Computed values

crystal & case & method & remark & isotropic part of the ¹³⁹La hyperfine tensor [MHz] & anisotropic ¹³⁹La hyperfine coupling constant b (A∥ = a + 2b) [MHz] \\
\hline
A-lanthanum oxide & zirconium substitutional on lanthanum, charge 0, spin 1/2, about Cs symmetry, nucleus: La with 7 O at 2.32 to 2.79 Å, 3.72 Å from the atom with the most spin & DD-PBE0 on HSE06 geometries & hardly checked against measurements for such a metal; this charge is never the stable one; the isotropic part lacks core polarization & 48.1 & -0.93 \\